DFT results

intermetallic Ti3Ir [Fm-3m], (110) facet, film thickness 8.8 Å by r2SCAN meta-GGA -> electron work function 4.3 eV
intermetallic CaRhBi [Pnma], (100) facet, film thickness 14.6 Å by r²SCAN+SOC (remark: doubtful: it includes the strain energy of another functional's geometry) -> specific surface energy 0.8 J/m^2
intermetallic Ir2Rh3Co5 [P3m1], substitutional Fe on the Co site (Fe_Co) (site 3 of 5), dopant: Fe, 20% by DFT-LDA -> N(E) within ~0.4 eV of E_F 1.403 states/eV per atom, DOS spin polarization near E_F 2.62 %, total magnetic moment per cell 7.76 Bohr magnetons, largest atomic spin magnetic moment 2.046 Bohr magnetons
Cr2Rh3Zn [P4/mmm], (101) surface, 5.7 Å film by HSE12s (remark: doubtful: it includes the strain energy of another functional's geometry) -> specific surface energy 1.9 J/m^2
Pr2Fe2O3Se2 [I4/mmm] by GGA-PBEsol -> volume per atom 15 Å3/atom
calcium magnesium aluminum nitride CaMg2Al2N4 [Cm], substitutional O on the N site (O_N) (site 3 of 4), dopant: O, 3.12% by HSE06 hybrid DFT -> computed maximum gap around the Fermi energy 3.140 eV, computed E_gap (HOMO-LUMO) 0.000 eV
FeSi2 [P4/mmm], Ru substituting for Si, 1 in 16 by optB88-vdW -> N(E) within ~0.4 eV of E_F 0.453 states/eV per atom
TaAl2C2 [P63/mmc], neutral B interstitial, 40-atom cell by GGA-PBEsol -> largest displacement of a host atom 0.198 Å
ZrP2O6F2 [P-3], neutral F self-interstitial (F_i), 33 atoms per supercell by DD-RSH-CAM -> computed E_gap (HOMO-LUMO) 1.582 eV, largest atomic spin magnetic moment 0.246 Bohr magnetons
Mg6STeSe4 [C2/m] by r2SCAN meta-GGA -> formation energy per atom -1.4 eV atom⁻¹
Zr8CN2 [C2/m], (010) facet, film thickness 11.5 Å by r2SCAN meta-GGA -> average nearest-neighbor distance 2.190 Å, geometric slab thickness excluding atomic radii 10.87 Å, shortest interatomic distance 2.135 Å
intermetallic Mn12Cu11AuGa12 [P-62m] by PBEsol+DMFT -> largest persistent d-electron local moment in the paramagnet 3.114 Bohr magnetons, largest instantaneous d-shell moment m_inst 3.359 Bohr magnetons
strontium copper zinc germanide SrCuZnGe2, (100)-cut slab, slab thickness of about 9 Å, indexed in the ordered cell, Zn atoms nearest the surface replaced with Ag by HSE06 hybrid DFT -> computed band gap 0.0 eV
intermetallic Nb2Pd3 [Fmmm] by PBEsol+DMFT -> largest persistent d-electron local moment in the paramagnet 0.149 Bohr magnetons, largest instantaneous d-shell moment m_inst 1.760 Bohr magnetons, QP mass enhancement 1.130
tantalum niobium telluride Ta2Nb3Te4 [Cm] by GGA-PBEsol -> formation energy per atom -0.3 eV atom⁻¹
Mg2Zn4S3Se3 [Pm], Br substituting for Se (site 3 of 3), 1 in 6 by GGA-PBEsol -> substitution energy E_sub 1.3 eV
magnesium cadmium telluride MgCd5Te6 [R3], neutral Te vacancy (V_Te) (site 1 of 4), 24 atoms per supercell by HISS -> computed maximum gap around the Fermi energy 1.917 eV, computed E_gap (HOMO-LUMO) 1.917 eV
K2N2F [C2/m], (010) surface, 7.6 Å film by HSE06 hybrid DFT -> electron work function 1.2 eV
nickel tin antimonide Ni3Sn2Sb [Cmcm], (110) facet, film thickness 5.9 Å by r²SCAN+rVV10 -> electron work function 4.5 eV
LiCo2O4 spinel, neutral Li antisite on the Co site (Li_Co), 28 atoms per supercell by r2SCAN meta-GGA -> N(E) within ~0.4 eV of E_F 0.262 states/eV per atom, DOS spin polarization near E_F -81.25 %, total magnetic moment per cell 6 Bohr magnetons, largest atomic spin magnetic moment 0.789 Bohr magnetons
yttrium copper telluride Y2Cu2Te [P-6m2], substitutional Co on the Cu site (Co_Cu) (site 2 of 2), 1 out of 12 by r2SCAN meta-GGA -> substitution energy E_sub 0.5 eV
niobium vanadium sulfide NbVS5 [P2_1/m], substitutional Ta on the vanadium site (Ta_V), 1 out of 4 by rVV10 (remark: doubtful: the cell isn't fully relaxed) -> N(E) within ~0.4 eV of E_F 0.292 states/eV per atom, DOS spin polarization near E_F 11.87 %, total magnetic moment per cell 5.615 Bohr magnetons, largest atomic spin magnetic moment 1.550 Bohr magnetons
intermetallic Zr2Pt9Sn [P4/mmm], neutral Pt vacancy (V_Pt) (site 2 of 4), 24-atom cell, chemical potentials of the pure elements by r²SCAN+SOC (remark: doubtful: it includes the strain energy of another functional's geometry) -> formation energy E_f 2.0 eV
intermetallic AuCuIn [I4/mmm], (001) facet, film thickness 20.4 Å by HSE06 hybrid DFT (remark: doubtful) -> N(E) within ~0.2 eV of E_F 0.286 states/eV per atom
lead cadmium tin telluride Pb4Cd2SnTe7 [Cm], substitutional Sb on the Pb site (Sb_Pb) (site 2 of 4), 1 out of 12 by GGA-PBEsol -> substitution energy E_sub 0.8 eV
zirconium molybdenum nitride ZrMo2N3 [P6_3/mcm], neutral Mo antisite on the Zr site (Mo_Zr), 36 atoms per supercell by SCAN+rVV10 -> N(E) within ~0.4 eV of E_F 0.423 states/eV per atom
strontium gallium arsenide Sr3Ga2As4 [C2/c], substitutional La on the Sr site (La_Sr) (6-fold site), 1 out of 12 by rMS-RPBEl (remark: doubtful: it includes the strain energy of another functional's geometry) -> substitution energy E_sub 0.2 eV
intermetallic Mn4FeNi5 [P2/m] by GGA-PBEsol -> N(E) within ~0.4 eV of E_F 1.333 states/eV per atom, DOS spin polarization near E_F -17.86 %, largest atomic spin magnetic moment 2.568 Bohr magnetons, energy relative to the composition-weighted average of Mn2Fe3 and Mn2Ni3 in their R-3m forms -13.17 meV atom⁻¹
potassium sodium copper telluride KNaCu2Te2 [P-3m1], substitutional Bi on the Te site (Bi_Te), 1 out of 8 by HSE06 hybrid DFT (remark: doubtful) -> computed maximum gap around the Fermi energy 1.174 eV, total magnetic moment per cell 0.000 Bohr magnetons, largest atomic spin magnetic moment 0.000 Bohr magnetons
LiBaBi [P63/mmc], (11-20) surface, 9.9 Å film by r2SCAN meta-GGA -> electron affinity χ 2.4 eV
HfRuPdGa [I-4m2] by GGA-PBEsol -> N(E) within ~0.4 eV of E_F 0.309 states/eV per atom
intermetallic YNiZn3 [P2_1/m] by r2SCAN meta-GGA (remark: without LO-TO splitting) -> top zone-centre optical mode 254 cm⁻¹